a free-standing (100) film of 3 cation layers cut from antipolar orthorhombic (Pbca) ZrO2, indexed on a 10.1 × 5.3 × 5.1 Å cell, bare by r²SCAN+rVV10 (remark: the same calculation in HSE06 missed its lab check; it may have no barrier to the lower form; only metastable; the k-mesh can miss a band edge) → ionisation energy (from the bulk band edge, face with the higher vacuum level) 7.92 eV, ionisation energy (from the bulk band edge, face with the lower vacuum level) 7.58 eV
free-standing (111) slab of polar orthorhombic (Pca21) HfO$_{2}$ with 5 cation layers, polar axis c, with 2 H2O taken up on each face and 1 × (H⁺ taken off on the positive face and H⁺ added on the negative face) per 45 Å² cell by r²SCAN+rVV10 (remark: not checked against measurements; sensitive to the arrangement of H; the k-mesh can miss a band edge) → ionisation energy (polarization's positive face) 6.23 eV, ionisation energy (polarization's negative face) 6.56 eV, electron affinity (polarization's positive face) 1.33 eV, electron affinity (polarization's negative face) 1.66 eV, theoretical band gap (counting any surface states) 4.9 eV